Compound; Symmetry; Case; Theory; Remark; Result
Th diffusion in fcc Ir along the Σ3 (111) symmetric tilt grain boundary with tilt axis [1-10]; -; -; RPBE; the same calculation in r2SCAN missed its lab check; E_seg relative to the most stable bulk Ir site (negative = bound) -0.18 eV
a 3-atom Re cluster on monolayer h-BN; -; unreacted with the surface; rev-vdW-DF2; "the same calculation in r2SCAN+rVV10 missed its lab check; the flat form may be barely stable, or a saddle; the flat form isn't level"; energy of the heaped or upright form relative to the flat-lying form -0.51 eV
Ni2Al3; P-3m1; Ta on Al's site, the lowest of the inequivalent sites; r2SCAN; not checked against measurements; solution energy of Ta relative to bulk Ta and bulk Al 1.58 eV
Rh(CH2CHCH2)2 on Rh(100); -; -; rev-vdW-DF2; -; intra-adsorbate Rh–H bond length 1.92 Å
m-HfO2(010) between two W(110) contacts (5.6 extra O/nm²); -; "O vacancy (1.8 Å into the monoclinic HfO2(010) from the electrode's outer plane; nearest its centre are W at 2.0 Å, Hf at 2.0 Å and Hf at 2.2 Å) in a stack"; PBEsol on r2SCAN geometries; "atoms' shifts narrowly missed their lab check; one small model of the interface"; "defect-induced initial-state O 1s core-level shift for one atom 2.6 Å from the defect center 0.14 eV; defect-induced initial-state O 1s core-level shift for one atom 2.8 Å from the defect center -0.01 eV; defect-induced O 1s XPS binding energy shift in the initial-state approximation for the one atom of the lower-valued of 2 types located 2.9 Å from the center of the defect -0.09 eV; defect-induced initial-state O 1s binding-energy shift for one atom 2.9 Å from the defect center (higher-valued of 2 site types at that distance) -0.01 eV; defect-induced initial-state W 4f core-level shift for one atom 3.1 Å from the defect center 0.02 eV; defect-induced initial-state W 4f core-level shift for one atom 3.2 Å from the defect center 0.24 eV"
GaSb; F-43m; Si on Sb's site at the Ga core of the 30° Shockley partial, Burgers vector 1/6⟨112⟩, line along ⟨110⟩, glide plane (111), core structure: glide set, with its core atoms paired along the line, one defect per 17.3 Å of line; r2SCAN; -; "Si nearest-neighbour distance at the dislocation core (q = -1) 2.38 Å; Löwdin charge on Si at the dislocation core in charge state -1 -0.01 e; distance of the lowest-energy site from the dislocation core centre, charge state -1 6.8 Å; excess Voronoi volume of its most stable site in the clean dislocation core, for charge state -1 -2.5 %"
zinc blende GaAs; -; diffusion of the Fe_Ga-V_Ga complex, path: the lowest for long-range travel, charge -3; r2SCAN; this method missed its lab check; "activation volume for migration (positive when the barrier increases with pressure) -0.4 Å^3; dE_m/dε for in-plane biaxial strain, (001) plane (ε > 0 in tension, min. over orientations) -27 meV/%; biaxial strain sensitivity of the activation energy for migration, (001) plane, tension positive, signed maximum over orientations 54 meV/%; smallest signed change in migration barrier per unit tensile strain over all orientations, uniaxial stress along [110] -40 meV/%; highest change in migration barrier per unit tensile strain over all orientations, uniaxial stress along [110] 35 meV/%"
short-circuited TaN(111)/Pca2_1-Hf0.5Zr0.5O2(001)/TaN(111) heterostructure with each electrode terminated by its Ta plane; -; 8 cation planes thick, ordered alloy, rock-salt TaN strained to fit the film, abrupt single-domain model, polarization counted from cubic fluorite, with 1/2 F added for each outermost cation at its top interface; LDA on r2SCAN+rVV10 geometries; "not checked against measurements; an electrode reconstructed; such voltages were far off in lab checks, mostly with the wrong sign"; built-in potential at zero displacement field (top minus bottom electron barrier) -0.24 V
oxygen vacancy (V_O) in the vicinity of the Al2O3/Al0.25Ga0.75N(0001) interface; -; 2.7 Å into the amorphous Al2O3 from interface 1, the Ga face, (0001), of Al0.25Ga0.75N against Al2O3, total charge +2, reaction: H in the O vacancy + H on a nearby anion → the vacancy + H2; r2SCAN + harmonic transition-state theory; "one path at one site in one model; only H's modes are counted, with one too many at the saddle; no tunnelling; not checked against measurements"; "deuterium kinetic isotope effect (kH/kD) on the forward rate constant at 125 °C 1.4; deuterium kinetic isotope effect (kH/kD) on the forward rate constant at 400 °C 1.1"
rhombohedral LaAlO3; R-3c; F on O's site next to Mg on Al's site, charge 0, atom: F with 1 Al at 1.94 Å, 1 Mg at 2.02 Å and 4 La at 2.59 to 2.91 Å, part of the defect; HSE06 ΔSCF on r2SCAN geometries; such values missed their lab check, which had only other elements; F 1s core-level binding energy shift relative to substitutional F on the O site in charge state +1 -0.17 eV
TiSi2O6 (amorphous); -; reaction Ti-O + NH3 → Ti-NH2 + H-O of one molecule with one Ti-O bond, at one 1.93 Å bond picked as typical, with the attacked Ti bonded to 5 O, and the leaving O to 3 Ti at angles of 92° and 128° to the bond; transition-state theory on r2SCAN+rVV10; "not checked against measurements; a learned potential made the glass; other bonds change too; may be several orders of magnitude too high; the search is unsure in glasses with a metal; includes the molecule's move from another atom, where it may react more easily; no tunnelling or back reaction"; log10 rate coefficient (s⁻¹, molecule already at the bond, 25 °C) -23.1
interstitial Zn near the a-SiO2/a-InGaZnO4 interface (model 2); -; 3.9 Å into the amorphous SiO2 from interface 2, bonded to 3 O at charge +2, unbonded at charge 0; HSE06; "one site in one model; one charge is only metastable; this method missed its lab check"; "(+1/0) charge transition level above the a-InGaZnO4 VBM 3.43 eV; conduction band minimum of amorphous InGaZnO4 minus the (+1/0) charge transition level -0.81 eV; (+1/0) charge transition level above the a-SiO2 VBM 4.37 eV; conduction band minimum of amorphous SiO2 minus the (+1/0) charge transition level 3.10 eV"